Computed values

1. near-interfacial V_O defect with one H atom added, a-HfO2 on a-SiO2, distance from interface 1 into the amorphous HfO2: 2.7 Å: r2SCAN (remark: one site in one model; the glass itself may hold the carrier; includes a wider rearrangement of the stack; the same calculation in HSE06 missed its lab check) (+1/-1) charge transition level above the a-HfO2 VBM 3.91 eV
2. near-interfacial V_O defect with one H atom added, a-HfO2 on a-Al2O3, distance from interface 1 into the amorphous HfO2: 1.9 Å: HISS (remark: one site in one model; a metastable level in HSE06; the passivant doesn't stay bonded at the defect; a nearby site is lower; a lower state of another sort isn't counted; includes a wider rearrangement of the stack; its depth differs with its charge; the same calculation in HSE06 missed its lab check) (+3/+2) charge transition level above the a-HfO2 VBM 5.56 eV, (+2/+1) charge transition level above the a-HfO2 VBM 1.34 eV